Computed values

DFT-r2SCAN predicts that Nd2CrN3 [Immm] (remark: 4f moments left out) has a net spin moment of 0.0 μB/atom.
DFT-HSE06 gives Fe2GeO4 [Fd-3m] a HSE06 band gap reduction on ferromagnetic spin alignment of 0.39 eV and a HSE06 band gap in the ferromagnetic state of 1.77 eV.
DFT-r2SCAN gives IrSi$_3$Th [I4mm, #107] a ΔE$_f$ of -0.9 eV/atom.
r2SCAN+U predicts that CrNbTcO6 [P42nm] has a maximum spin polarization of the current over all directions of 0.0 %, a maximum altermagnetic spin splitting of 0.00 eV, a mean altermagnetic band splitting of 0.000 eV and an energy of the lowest non-altermagnetic order relative to the lowest altermagnetic order of -4.5 meV per magnetic atom.
DFT-r2SCAN predicts that Lu2NiSi3 [C2221] has a D$_{calc}$ of 7.87 g/cm³, an E$_{compound}$ − E$_{competing}$ phases of 9 meV/atom, an E$_{coh}$ of 5.37 eV/atom and a N(E$_F$) of 0.34 per eV per atom.
DFT-PBE predicts that CrF3·H2O [Cmcm] has a ΔE$_f$ of -1.9 eV/atom.
r2SCAN with spin-orbit coupling in second variation gives rubidium tetrafluoroferrate(III) [P4/mbm, #127] a MCA constant K at the r²SCAN level of 0.15 MJ/m³, a magnetic anisotropy energy (MAE) per magnetic atom calculated with the r²SCAN functional of 0.086 meV and a μ$_{orb}$ of the most magnetic atom (r2SCAN) of 0.009 μ_B.
DFT-r2SCAN predicts that AlMoO$_4$ [P-1, #2] has a net spin moment of 0.0 μB/atom.
r2SCAN+rVV10 gives KNi2NbO6 [P312] an average volume per atom of 14 Å³/atom.
DFT-PBE predicts that Ag$_2$CuMnO$_4$ [P2/m, #10] has an average volume per atom of 12 Å³/atom.
r2SCAN+rVV10 predicts that Hg2OI [C2/c] has a D$_{calc}$ of 8.98 g/cm³, an E$_{compound}$ − E$_{competing}$ phases of -4 meV/atom and an E$_{coh}$ of 1.82 eV/atom.
r2SCAN+rVV10 gives Mo$_3$RbS$_3$ [P6$_3$/m, #176] a ΔE$_f$ of -0.9 eV/atom.
DFT-r2SCAN gives K4V2O7 [C2/m] a D$_{calc}$ of 2.51 g/cm³, an E$_{compound}$ − E$_{competing}$ phases of 87 meV/atom and an E$_{coh}$ of 4.89 eV/atom.
DFT-r2SCAN predicts that Hf$_6$Si$_2$Sn [P-6, #174] (NSP calculation) has a D$_{calc}$ of 11.56 g/cm³, an E$_{coh}$ of 6.27 eV/atom and a N(E$_F$) of 0.345 per eV per atom.
r2SCAN+rVV10 gives ClI$_2$Zr [Pmmn, #59] (gap: HSE06, wavelength: 589, thickness: 500) a theoretical E$_P$ at the smallest direct gap of 0.03 eV.
r2SCAN+rVV10 predicts that CaEu2WO6 [R-3] has a ΔE$_f$ of -3.1 eV/atom.
DFT-r2SCAN predicts that delta-TaN [Fm-3m] has a ΔE$_f$ of -1.0 eV/atom. Experimentally, TaN (phase not stated) has a formation enthalpy of -58.2 kcal/mol (298 K).
DFT-r2SCAN predicts that Mn$_5$O$_8$ [C2/m, #12] has a D$_{calc}$ of 5.00 g/cm³, an E$_{compound}$ − E$_{competing}$ phases of -13 meV/atom and an E$_{coh}$ of 5.06 eV/atom. When it is measured, the density is 4.85 g/cm³ (monoclinic, 293 K).
DFT-r2SCAN predicts that NaBa2OsO6 [Fm-3m] has a largest site-resolved magnetic moment of 0.44 μ_B, a saturation magnetic polarisation J$_s$ of 0.08 T, an absolute value of the spin polarization at E$_F$ of 97 % and an energy of the lowest non-ferromagnetic order relative to the ferromagnetic state of 13 meV per magnetic atom. Measurements on it find a saturation moment per atom of 0.02 μB (double perovskite).
DFT-HSE06 gives holmium oxyhydroxide [P2$_1$/m, #11] (remark: 4f levels left out) a theoretical band-gap energy of 5.8 eV.
vdW-DF-cx gives lead dibromide [Fm-3m, #225] a D$_{calc}$ of 6.27 g/cm³. In the lab, PbBr2 (Pnma) shows a density of 6.66 g/cm³ (298 K).
r2SCAN+rVV10 predicts that LiHC$_2$O$_4$·H$_2$O [P1, #1] has a ΔE$_f$ of -1.3 eV/atom.
DFT-r2SCAN gives Ag$_4$F$_4$K [I4/m, #87] a D$_{calc}$ of 6.63 g/cm³, an E$_{coh}$ of 3.24 eV/atom and a N(E$_F$) of 0.059 per eV per atom.
DFT-r2SCAN gives NbO$_2$V [R-3m, #166] (NSP calculation) a ΔE$_f$ of -2.2 eV/atom.